When WFe$_4$B$_2$P in I4/mcm, #140 (u: 6.6, double counting: fixed, bands: pbesol, kelvin: 600) is calculated with PBEsol+DMFT at 600 K with U = 6.6 eV, no U on the anions and a fixed double counting, paramagnetic, the E$_g$ (DMFT, paramagnetic) is 0.0 eV, the DMFT mass renormalization is 2.65, the DMFT Sommerfeld coefficient C$_{el}$/T per formula unit is 106.0 mJ/(mol K²), the max. long-lived local moment m$_z$ (DMFT, PM phase) is 0.93 μB and the largest instantaneous local magnetic moment along one axis from DMFT is 1.94 μB.
We ran PBEsol+DMFT at 600 K with a fixed double counting, paramagnetic on Mn$_2$FeS$_3$ in P4/nmm, #129 (double counting: fixed, bands: pbesol, kelvin: 600) and found that its E$_g$ (DMFT, paramagnetic) is 0.0 eV, its max. long-lived local moment m$_z$ (DMFT, PM phase) is 4.10 μB and its largest instantaneous local magnetic moment along one axis from DMFT is 4.19 μB.
When Ba$_2$NbMoO$_6$ in I4$_1$/amd, #141 (j: 0.1, double counting: following, bands: pbesol, kelvin: 600) is calculated with PBEsol+DMFT at 600 K with J = 0.1 eV, paramagnetic, the E$_g$ (DMFT, paramagnetic) is 0.0 eV, the DMFT mass renormalization is 1.39, the DMFT Sommerfeld coefficient C$_{el}$/T per formula unit is 7.9 mJ/(mol K²), the max. long-lived local moment m$_z$ (DMFT, PM phase) is 0.39 μB and the largest instantaneous local magnetic moment along one axis from DMFT is 1.59 μB.
We ran PBEsol+DMFT at 600 K, paramagnetic on LiMgTi4V2N8 in C222 (double counting: following, bands: pbesol, kelvin: 600) and found that its E$_g$ (DMFT, paramagnetic) is 0.0 eV.
We ran r2SCAN+DMFT at 600 K with a fixed double counting, paramagnetic on Li2MgTi3Sb2Te3 in P63mc and found that its E$_g$ (DMFT, paramagnetic) is 0.0 eV, its largest instantaneous local magnetic moment along one axis from DMFT is 1.88 μB and its max. long-lived local moment m$_z$ (DMFT, PM phase) is 1.26 μB.
When Ti$_5$VCrBi in Amm2, #38 is calculated with PBEsol+DMFT at 600 K with a fixed double counting, paramagnetic, the E$_g$ (DMFT, paramagnetic) is 0.0 eV, the DMFT mass renormalization is 1.53, the DMFT Sommerfeld coefficient C$_{el}$/T per formula unit is 52.3 mJ/(mol K²), the instantaneous on-site magnetic moment m$_{inst}$ (DMFT) is 2.43 μB and the local magnetic moment at long times in dynamical mean-field theory is 1.22 μB.
We ran r2SCAN+DMFT at 600 K with a fixed double counting, paramagnetic on CaMn$_2$Si$_2$ in I4/mmm, #139 (double counting: fixed, kelvin: 600) and found that its E$_g$ (DMFT, paramagnetic) is 0.0 eV, its max. long-lived local moment m$_z$ (DMFT, PM phase) is 2.44 μB and its largest instantaneous local magnetic moment along one axis from DMFT is 2.92 μB.
When NbCo$_2$ in P4/mmm, #123 (j: 0.44, double counting: fixed, bands: r2scan, kelvin: 600) is calculated with r2SCAN+DMFT at 600 K with J = 0.44 eV and a fixed double counting, paramagnetic, the E$_g$ (DMFT, paramagnetic) is 0.0 eV, the max. long-lived local moment m$_z$ (DMFT, PM phase) is 0.72 μB and the largest instantaneous local magnetic moment along one axis from DMFT is 1.72 μB. Experimentally, NbCo2 (MgCu2 type, Fd-3m) has a band gap of 0 eV (a metal, no gap).
When Mg5ZnTi4V2N12 in C2/m (double counting: fixed, bands: r2scan, kelvin: 600) is calculated with r2SCAN+DMFT at 600 K with a fixed double counting, paramagnetic, the E$_g$ (DMFT, paramagnetic) is 0.0 eV, the max. long-lived local moment m$_z$ (DMFT, PM phase) is 0.90 μB and the largest instantaneous local magnetic moment along one axis from DMFT is 1.68 μB.
We ran r2SCAN+DMFT at 600 K, paramagnetic on CsFeMoO$_5$ in Pnma, #62 (double counting: following, kelvin: 600) and found that its E$_g$ (DMFT, paramagnetic) is 2.5 eV, its max. long-lived local moment m$_z$ (DMFT, PM phase) is 4.60 μB and its largest instantaneous local magnetic moment along one axis from DMFT is 4.64 μB.
When Fe$_8$Co$_2$Al$_9$Si in P4/m, #83 (double counting: fixed, bands: pbesol, kelvin: 600) is calculated with PBEsol+DMFT at 600 K with a fixed double counting, paramagnetic, the E$_g$ (DMFT, paramagnetic) is 0.0 eV, the DMFT mass renormalization is 2.44, the DMFT Sommerfeld coefficient C$_{el}$/T per formula unit is 90.7 mJ/(mol K²), the max. long-lived local moment m$_z$ (DMFT, PM phase) is 0.92 μB and the largest instantaneous local magnetic moment along one axis from DMFT is 1.85 μB.
When LiV$_3$Rh$_4$Sb$_3$Te in P-43m, #215 (double counting: fixed, bands: pbesol, kelvin: 600) is calculated with PBEsol+DMFT at 600 K with a fixed double counting, paramagnetic, the E$_g$ (DMFT, paramagnetic) is 0.0 eV, the DMFT mass renormalization is 1.56, the DMFT Sommerfeld coefficient C$_{el}$/T per formula unit is 35.9 mJ/(mol K²), the max. long-lived local moment m$_z$ (DMFT, PM phase) is 0.63 μB and the largest instantaneous local magnetic moment along one axis from DMFT is 2.00 μB.